{"compound": "bare Mo(110) versus amorphous SiO2 with 4.1 OH per nm²", "system": "initial uptake of HfCl4 after the inhibitor butanal (100 Pa; a layer with a one-molecule gap in each cell wherever it stays), precursor at 10 Pa", "method": "transition-state theory on rev-vdW-DF2//r²SCAN+rVV10 (no better than guessing on published processes)", "remark": "this method missed its lab check on sticking probabilities; first steps on ideal surfaces, not a film's selectivity; one patch of a glass that a learned potential made; the limits are for a further step that takes 1 s or no time; the slab has a lower form; this approach missed its lab check on selectivity; uptake on Mo(110) may be too high", "lower limit of log10 of the uptake rate on Mo(110) over that on SiO2 (150 °C)": -13.8, "lower limit of log10 of the uptake rate on Mo(110) over that on SiO2 (250 °C)": -14.1, "lower limit of log10 of the uptake rate on Mo(110) over that on SiO2 (350 °C)": -13.9, "upper limit of log10 of the uptake rate on Mo(110) over that on SiO2 (150 °C)": -9.5, "upper limit of log10 of the uptake rate on Mo(110) over that on SiO2 (250 °C)": -8.0, "upper limit of log10 of the uptake rate on Mo(110) over that on SiO2 (350 °C)": -6.7}